DFT results

La₂LiNbO₆ [#146]
functional: RPA@r2SCAN
remark: doubtful: it includes the strain energy of another functional's geometry
formation energy: -3.23 eV per atom

BInP₂ [#156], ε_biax = -1.5% in the (0001) plane
functional: SCAN+rVV10
density of states within about 0.2 eV of the Fermi level: 0.125 states/eV per atom

ordered LaTa₀.₅Nb₀.₅O₄ [#5], (100) biaxial strain, ε∥ = -2.25%, ε⊥ = 0
functional: DFT-PBEsol
mean distance to the nearest neighbour: 1.968 Å
shortest distance from O to its first shell of neighbours: 1.848 Å
longest distance from O to its first shell of neighbours: 1.928 Å

InGa3P2Sb2 [Cmm2]
functional: DFT-PBEsol
elastic Debye temperature: 287.0 K

BaF₆InV [#156], two-up, one-down spin sequence
functional: WC
remark: doubtful: the cell may not be fully relaxed
theoretical band gap: 0.16 eV

Cu₃Ga₅Ru [#119], P = 10 GPa
functional: WC
remark: doubtful
density of states within about 0.2 eV of the Fermi level: 0.406 states/eV per atom

ordered Mg₀.₅Cd₀.₅CN₂ [#166]
functional: hybrid DFT (HSE06)
theoretical band gap: 4.26 eV

VNi3Se4 [P-42m], +2% biaxial strain in the (001) plane
functional: PET-OMat-S (machine-learned potential)
volume: 20.1 Å³ per atom

Ag₈Sn₃ [#12]
functional: DFT (r2SCAN)
lowest optical phonon at the zone centre (negative if imaginary): 41.57 cm⁻¹

Mg2Cu [P4/mmm]
functional: AM05
remark: doubtful: it includes the strain energy of another functional's geometry
energy relative to the P-3m1 structure: -50.68 meV/atom

SbAlCl6 [C2/m], +0.5% biaxial strain in the (010) plane
functional: r2SCAN+D3(BJ)
theoretical smallest direct gap: 3.919 eV

BiFNiPb [#129], uniaxial [001] strain of +1.5%
functional: DFT-PBEsol
mean transverse strain: -0.706 %